Simulation summary

Calculations on Er2WOs3 (No. 194) with PBE yield an elastic shear modulus of 45 GPa and an elastic modulus of 126 GPa.
Calculations on lithium aluminum nitride (No. 72) with r2SCAN yield an elastic shear modulus of 75 GPa and an elastic modulus of 178 GPa.
With r2SCAN+rVV10, we obtain for CsNb3O2N4 (No. 71) an elastic shear modulus of 39 GPa and an elastic modulus of 100 GPa.
With PBE, we obtain for TiHg (No. 123) an elastic shear modulus of 49 GPa and an elastic modulus of 128 GPa.
Calculations on LuNiP (No. 194) with r2SCAN yield an elastic shear modulus of 68 GPa and an elastic modulus of 176 GPa.
With r2SCAN, we obtain for NaPdPtZn3 (No. 20) an elastic shear modulus of 24 GPa and an elastic modulus of 65 GPa.
With r2SCAN, we obtain for BaBeSi (No. 194) an elastic shear modulus of 37 GPa and an elastic modulus of 88 GPa.
Calculations on LaTh2PS4 (No. 26) with r2SCAN yield an elastic shear modulus of 38 GPa and an elastic modulus of 98 GPa.
Calculations on YbScNiSi2 (No. 12) with r2SCAN yield an elastic shear modulus of 67.4 GPa and an elastic modulus of 166 GPa.
With r2SCAN, we obtain for KYSe2 (No. 227) an elastic shear modulus of 29 GPa and an elastic modulus of 71 GPa.
Calculations on Zr3S4 (Cmmm) with r2SCAN yield an elastic shear modulus of 50 GPa and an elastic modulus of 130 GPa.
With r2SCAN, we obtain for Ti(HF2)F2 (No. 12) an elastic shear modulus of 23 GPa and an elastic modulus of 57 GPa.
Calculations on ScRh3B (Pm-3m) with r2SCAN yield an elastic shear modulus of 104 GPa and an elastic modulus of 268 GPa.
With r2SCAN, we obtain for HfAuIn (No. 216) an elastic shear modulus of 60 GPa and an elastic modulus of 155 GPa.
Calculations on Zr4C3S (No. 194) with PBE yield an elastic shear modulus of 130 GPa and an elastic modulus of 317 GPa.
Calculations on YbOsIrB2 (No. 43) (NM calculation) with r2SCAN yield an elastic shear modulus of 58 GPa and an elastic modulus of 159 GPa.
With r2SCAN, we obtain for PdBe2 (No. 139) (NM calculation) an elastic shear modulus of 73 GPa and an elastic modulus of 190 GPa.
Calculations on ZrBe2H2 (P-3m1) with PBE yield an elastic shear modulus of 117 GPa and an elastic modulus of 271 GPa.
With r2SCAN, we obtain for lead metasilicate (No. 221) an elastic shear modulus of 133 GPa and an elastic modulus of 334 GPa. Measurements on PbSiO3 (amorphous) find a Young's modulus of 44.08 GPa.
Calculations on ScIr3 (No. 123) with r2SCAN yield an elastic shear modulus of 132 GPa and an elastic modulus of 338 GPa.
Calculations on Zr2Rh2Sn (P4/mbm) with r2SCAN yield an elastic shear modulus of 52 GPa and an elastic modulus of 141 GPa.
Calculations on ordered Sr0.5Ca0.5AuGe (No. 187) with r2SCAN yield an elastic shear modulus of 39 GPa and an elastic modulus of 96 GPa.
Calculations on NaBrF6 (No. 148) with r2SCAN yield an elastic shear modulus of 9 GPa and an elastic modulus of 22 GPa.
Calculations on NaTaS2 (P63/mmc) with r2SCAN yield an elastic shear modulus of 58.1 GPa and an elastic modulus of 143 GPa.
With r2SCAN+rVV10, we obtain for rubidium zirconate (No. 63) an elastic shear modulus of 22 GPa and an elastic modulus of 59 GPa.
With r2SCAN, we obtain for TaMoReB6 (No. 156) (NM calculation) an elastic shear modulus of 250 GPa and an elastic modulus of 594 GPa.
Calculations on AcNi2Sn2 (No. 12) with r2SCAN yield an elastic shear modulus of 33 GPa and an elastic modulus of 87 GPa.
Calculations on LiLaGe (No. 189) with r2SCAN yield an elastic shear modulus of 35 GPa and an elastic modulus of 86 GPa.
With r2SCAN+rVV10, we obtain for Tl2PbSb2Te5 (No. 160) an elastic shear modulus of 19 GPa and an elastic modulus of 48 GPa.
With r2SCAN, we obtain for Ca2Pt2Hg (No. 15) an elastic shear modulus of 26 GPa and an elastic modulus of 69 GPa.
Calculations on EuAuSi (No. 194) with r2SCAN yield an elastic shear modulus of 33 GPa and an elastic modulus of 86 GPa.
Calculations on titanium(III) oxyfluoride (No. 11) with r2SCAN+rVV10 yield an elastic shear modulus of 48 GPa and an elastic modulus of 118 GPa.